Formula  System  Theory  Remark  Result
Al diffusion along the Σ5(310)[001] STGB in fcc Cu  -  PBEsol  the same calculation in r2SCAN missed its lab check; may depend on the cell's width  migration barrier of the Al interstitial or interstitialcy (along [1-30]) 0.85 eV
Al diffusion along the coincidence interface of Cu(111) with Ta-terminated WC-type TaN(0001)  4:3 heterointerface supercell, azimuthal angle 30°, misfit strain of -0.6% and -0.6% accommodated in TaN  r2SCAN  this method missed its lab check; an idealized interface; may depend on the cell's width  migration barrier of the Al interstitial or interstitialcy (along [-101]) 0.43 eV; migration barrier of the Al interstitial or interstitialcy (along [1-21]) 0.43 eV